Calculated properties

compound, symmetry, theory, density of states N(E) averaged over approximately EF ± 0.2 eV [states/eV per atom]
tungsten molybdenum titanium silicide WMoTiSi3, "Amm2, No. 38", TPSS, 0.158